| Formula | Symmetry | System | experiment | Theory | Remark | Result |
|---|---|---|---|---|---|---|
| wurtzite ZnO | - | (0001) film at +2% biaxial strain | - | DFT-PBEsol | not checked against measurements | a 3.294 Å; unit-cell parameter c 5.105 Å |
| wurtzite-type Al$_{0.67}$Sc$_{0.33}$N with lanthanum substituted on 16.7% of the cation sites | - | (0001) film, +1% biaxial strain, one Al$_{24}$Sc$_{16}$La$_8$N$_{48}$ SQS | - | DFT (LDA) | not checked against measurements | a 3.426 Å; unit-cell parameter c 5.014 Å |
| Al$_{0.83}$Sc$_{0.17}$N with 2.08% cation-site In doping in the layered-hexagonal (h-BN-type) phase, layers held planar | - | zero stress, one Al$_{39}$Sc$_8$InN$_{48}$ special quasirandom structure (SQS) | - | r2SCAN+rVV10 | not checked against measurements | a 3.369 Å; unit-cell parameter c 4.233 Å |
| wurtzite-type Al$_{0.67}$Sc$_{0.33}$N with boron substituted on 16.7% of the cation sites | - | (0001) film, -1% biaxial strain, one Al$_{24}$Sc$_{16}$B$_8$N$_{48}$ SQS | - | DFT-PBEsol | not checked against measurements | a 3.190 Å; unit-cell parameter c 4.882 Å |
| hcp Re | P6$_3$/mmc | - | a = 2.76, c = 4.45 Å | DFT-PBEsol | the lattice has imaginary phonons at 295 K in one or more functionals | lattice constant a 2.751 Å; c-axis length 4.442 Å |
| zincblende Ga$_{0.75}$Sc$_{0.25}$N doped with O on 6.25% of anion sites and compensated by vacancies on 2.08% of cation sites | - | zero stress, one Ga$_{35}$Sc$_{12}$N$_{45}$O$_3$ special quasirandom structure (SQS) | - | DFT (LDA) | not checked against measurements | a 4.543 Å |
| wurtzite GaN with B on 4.17% of the cation sites | - | (0001) film at +2% biaxial strain, one quasi-random Ga46B2N48 cell | - | DFT (r2SCAN) | not checked against measurements | a 3.221 Å; unit-cell parameter c 5.096 Å |
| AuCa | Cmcm | lattice constants a < c < b | - | DFT (r2SCAN) | - | lattice constant a 3.989 Å; b-axis length 11.037 Å; c-axis length 4.579 Å |
| ZrB$_2$ | P6/mmm | AlB$_2$-type | a = 3.17, c = 3.53 Å | RPBE | - | lattice constant a 3.187 Å; c-axis length 3.560 Å |
| Mg and Hf co-doped wurtzite Al$_{0.75}$Sc$_{0.25}$N (8.33% and 8.33% of cation sites, respectively) | - | zero stress, one Al$_{28}$Sc$_{12}$Hf$_4$Mg$_4$N$_{48}$ special quasirandom structure (SQS) | - | DFT (LDA) | not checked against measurements | a 3.284 Å; unit-cell parameter c 4.901 Å |
| Ga and Lu co-doped wurtzite AlN (12.5% and 12.5% of cation sites, respectively) | - | zero stress, one Al$_{36}$Ga$_6$Lu$_6$N$_{48}$ special quasirandom structure (SQS) | - | DFT (LDA) | not checked against measurements | a 3.168 Å; unit-cell parameter c 5.034 Å |
| wurtzite-type ZnO with cadmium substituted on 16.7% of the cation sites | - | zero stress, one Zn$_{40}$Cd$_8$O$_{48}$ special quasirandom structure (SQS) | - | DFT (LDA) | not checked against measurements | a 3.247 Å; unit-cell parameter c 5.227 Å |
| wurtzite GaN with Yb on 33.3% of the cation sites | - | stress-free, one quasi-random Ga32Yb16N48 cell | - | DFT (r2SCAN) | not checked against measurements | a 3.377 Å; unit-cell parameter c 5.284 Å |
| rutile TiO2 with 2 Sb for Ti and 2 N for O in 8 formula units | - | lowest arrangement found, stress-free, space group Imm2, the ideal rutile cell's axes a ≤ b | - | r2SCAN+rVV10 | not checked against measurements | lattice constant a 4.623 Å; cell length b 4.623 Å; c-axis length 3.020 Å; formula-unit volume 32.27 Å^3; maximum lattice angle deviation from 90° 0.3 degrees |
| polar orthorhombic (Pca21) Hf0.5Zr0.5O2 with Sr on 3.12% of the cation sites and compensating vacancies on 1.56% of the O sites | - | (001) film at +1% biaxial strain, one quasi-random Zr16Hf15SrO63 cell | - | DFT (r2SCAN) | not checked against measurements | a 5.331 Å; b-axis length 5.108 Å; unit-cell parameter c 5.073 Å |
| polar orthorhombic ZrO$_2$ (space group Pca2_1) with 3.12% of the cations replaced by La and 1.56% of the anions replaced by F | - | zero stress, one Zr$_{31}$LaO$_{63}$F special quasirandom structure (SQS) | - | DFT (r2SCAN) | not checked against measurements | a 5.304 Å; b-axis length 5.094 Å; unit-cell parameter c 5.121 Å |